SiH₃Cl(ads) on Si-terminated t-MoSi₂(112) (Br precoverage = 6.5 nm⁻²), 1.24 nm² cell | rev-vdW-DF2 (remark: this method missed its lab check on clean surfaces; the surface itself rearranges; the layer has a lower arrangement that the search missed) | energy of adsorption (negative = exothermic): -0.35 eV | change in adsorbate binding energy from the clean surface (positive = weakened, negative = strengthened): -0.01 eV